Simulation summary

Within optPBE-vdW, monoclinic MgCdHg3O5 [#8] (remark: doubtful: the cell and its end members may not have kept one structure) is found to have an E_mix (ref. MgCd4O5 and MgHg4O5, both I4/m) of 7.210 meV atom⁻¹.